Calculated properties

r2SCAN+SOC predicts that neutral Cu on the Ag site (CuAg) (site 2 of 4) in Ag7Cu2 intermetallic [C2/m] (27-atom cell, Cu-rich) (remark: doubtful: it includes the strain energy of another functional's geometry) has an energy of formation of 0.31 eV.

DFT (r2SCAN) predicts that a neutral Ag interstitial in Ag2HgSiSe2Te2 [C2] (32-atom cell, from the pure elements) (remark: doubtful) has an energy of formation of 0.98 eV.

DFT-LDA gives a neutral Ga vacancy (next to 4 N) in InGa2N2As [Imm2] (30-atom cell, from the pure elements) (remark: doubtful: it includes the strain energy of another functional's geometry) an energy of formation of 2.27 eV.

DFT (PBEsol) predicts that a neutral Ba vacancy (4-fold site) in Ba2Ag [P31m] (27-atom cell, Ba-rich) has an energy of formation of 0.60 eV.

SCAN+rVV10 gives a neutral vacancy on the Ba sublattice (VBa) in barium manganese platinum oxide (BaMnPtO6) [P312] (54-atom cell, from the pure elements) (remark: doubtful: it includes the strain energy of another functional's geometry) an energy of formation of 10.70 eV.

DFT (r2SCAN) gives a neutral vacancy on the Ir sublattice (VIr) (site 1 of 2) in La8Ir5Ni intermetallic [I-4] (28-atom cell, from the pure elements) an energy of formation of 1.10 eV.

DFT-LDA predicts that a neutral vacancy on the I sublattice (VI) (site 1 of 2) in CsAuI4O12 [C2] (36-atom cell, from the pure elements) (remark: doubtful: it includes the strain energy of another functional's geometry) has an energy of formation of 3.88 eV.

r2SCAN+rVV10+SOC predicts that neutral Au on the S site (AuS) in gold cobalt sulfide (AuCoS2) [P2/c] (32-atom cell, from the pure elements) (remark: doubtful: it includes the strain energy of another functional's geometry) has an energy of formation of 2.38 eV.

hybrid DFT (HSE06) gives a neutral vacancy on the C sublattice (VC) in Hf4GaC2Se [P-6m2] (32-atom cell, from the pure elements) (remark: doubtful: it includes the strain energy of another functional's geometry) an energy of formation of 3.59 eV.

DFT (r2SCAN) predicts that a neutral Ca interstitial (Ca_{i}) in calcium aluminum oxide (Ca2AlO4) [I4/mmm] (35-atom cell, from the pure elements) (remark: doubtful) has an energy of formation of -4.32 eV.

DFT (PBEsol) gives neutral In on the I site (InI) (site 1 of 3) in thallium indium iodide (TlIn4I5) [R-3m] (30-atom cell, from the pure elements) an energy of formation of 2.77 eV.

OFR2 predicts that a neutral Cu vacancy in NiCu2Al4 [I4/mmm] (28-atom cell, from the pure elements) (remark: doubtful: it includes the strain energy of another functional's geometry) has an energy of formation of 0.44 eV.

DFT (PBEsol) gives a neutral vacancy on the O sublattice (VO) (site 3 of 5) in bismuth niobium oxide (Bi3NbO7) [C2221] (44-atom cell, from the pure elements) an energy of formation of 3.33 eV.

DFT (r2SCAN) gives a neutral Y interstitial (Y_{i}) in yttrium platinum aluminum silicide (Y3PtAl3Si2) [P-62m] (27-atom cell, from the pure elements) an energy of formation of 6.13 eV.

DFT-LDA gives a neutral Rb interstitial (Rb_{i}) in cesium rubidium aluminum chloride (Cs2RbAlCl6) [Fm-3m] (30-atom cell, from the pure elements) (remark: doubtful: it includes the strain energy of another functional's geometry) an energy of formation of 0.47 eV.

hybrid DFT (HSE06) predicts that neutral Ar in an interstitial position (Ar_{i}) in cesium potassium gold arsenide (Cs3K2AuAs2) [R-3m] (32-atom cell, from the pure elements) has an energy of formation of 1.52 eV.

DFT (r2SCAN) gives a neutral vacancy on the Ni sublattice (VNi) (site 2 of 3) in TaNi7 intermetallic [P-6m2] (24-atom cell, Ta-rich) an energy of formation of 1.41 eV.

DFT-LDA gives a neutral vacancy on the Sn sublattice (VSn) in Ag7Sn intermetallic [Fm-3m] (32-atom cell, Sn-rich) (remark: doubtful: it includes the strain energy of another functional's geometry) an energy of formation of 2.00 eV.

DFT (r2SCAN) gives a neutral vacancy on the Au sublattice (VAu) in La3Rh7Au2 intermetallic [C2/m] (36-atom cell, from the pure elements) an energy of formation of 1.38 eV.

r2SCAN+SOC predicts that a neutral In vacancy (next to 1 N) in In6NPSb4 [Pmm2] (24-atom cell, from the pure elements) (remark: doubtful: it includes the strain energy of another functional's geometry) has an energy of formation of 3.03 eV.

DFT (r2SCAN) predicts that a neutral Sn-on-Sb antisite in Au2Cu2SnSb [I4mm] (30-atom cell, from the pure elements) has an energy of formation of -0.17 eV.

DFT (PBEsol) gives a neutral Cr-on-Mn antisite in Mn2Cr3GaS8 [R-3m] (28-atom cell, from the pure elements) an energy of formation of 0.70 eV.

r2SCAN+D3(BJ) predicts that neutral Li in an interstitial position (Li_{i}) in CdZn3S3Se [Amm2] (32-atom cell, from the pure elements) has an energy of formation of 0.56 eV.

vdW-DF3-opt1 predicts that neutral Sc on the Ba site (ScBa) (site 1 of 2) in barium scandium bismuth oxide (Ba3Sc2BiO9) [P-3m1] (30-atom cell, from the pure elements) (remark: doubtful: it includes the strain energy of another functional's geometry) has an energy of formation of -1.67 eV.